Al<sub>2</sub>SiO<sub>5</sub> in non-crystalline form, reaction Al-O + HBr → Al-Br + H-O of one molecule with one Al-O bond, precursor complex for attack at the Al of one AlO4 unit, on a typical 1.81 Å bond whose leaving O is shared by 3 Al at 110° and 115° to it
functional: r2SCAN+rVV10
remark: a learned potential made the glass
Bader charge of the attacked Al: 2.50 e
Bader charge of the leaving O: -1.66 e
Bader charge of the molecule's Br: -0.08 e
Bader charge of the transferred H: 0.10 e